At the r2SCAN0 level, Ga$_4$As$_3$Bi (#215) shows a computed lowest direct bandgap of 1.184 eV.
According to DFT-HSE06, Li$_2$TiF$_6$ (lithium hexafluorotitanate) (#162) has a computed lowest direct bandgap of 6.981 eV.
At the AK13 level, Ca2ZnO3 (P-3m1) shows a computed lowest direct bandgap of 4.540 eV.
At the r2SCAN+D3(BJ)-ATM level, beryllium zinc telluride (BeZn$_3$Te$_4$) (#115) (ε$_{biax}$ = -1.2% in the (100) plane) shows a computed lowest direct bandgap of 2.178 eV.
According to M06-SX, Se$_2$Cl (#12) has a computed lowest direct bandgap of 2.304 eV.
At the DFT (LDA) level, cesium platinum selenide (CsPt$_2$Se$_3$) (#166) shows a computed lowest direct bandgap of 0.917 eV.
At the DFT-HSE06 level, delafossite copper indium oxide (#166) (applied [0001]–[1-100] shear of +2.4%) shows a computed lowest direct bandgap of 2.646 eV, an energy relative to the unstrained structure of 0.471 meV/atom and a stress in shear of 0.458 GPa.
According to DFT-HSE06, calcium bismuth oxide (Ca$_4$Bi$_2$O) (#139) (applied [001]–[110] shear of +6.75%) has a computed lowest direct bandgap of 1.708 eV, an energy relative to the unstrained structure of 10.49 meV/atom and a stress in shear of 1.897 GPa.
At the CAM-B3LYP level, CdHg5S2Se4 (P1) (-0.5% biaxial strain in the (001) plane) shows a computed lowest direct bandgap of 2.469 eV.
At the PBEsol+D3 level, rhombohedral aluminium carbide (ε$_{biax}$ = -0.75% in the (11-20) plane) shows a computed lowest direct bandgap of 1.867 eV.
According to DFT (LDA), Li$_2$Mg$_2$TlGaO$_6$ (#5) (ε$_{biax}$ = +1.5% in the (001) plane) has a computed lowest direct bandgap of 1.968 eV.
At the r2SCAN+D3(BJ)-ATM level, GeS$_2$ (germanium(IV) sulfide) (#186) (in the TiS$_2$ lattice) shows a computed lowest direct bandgap of 1.206 eV.
According to HSE03+SOC, Cd$_2$GeSiAs$_4$ (#82) has a computed lowest direct bandgap of 0.729 eV.
According to MN12-SX, BaSrCa2O2Te2 (P3m1) has a computed lowest direct bandgap of 2.276 eV.
At the r2SCANh level, Hg3S2Se (C2/c) (on the lattice of Pb3S2Se) shows a computed lowest direct bandgap of 0.916 eV.
According to sX-LDA, CdO (cadmium(II) oxide) (#160) has a computed lowest direct bandgap of 0.969 eV. Experimentally, CdO (Fm-3m) has a smallest direct gap of 2.35 eV (295 K).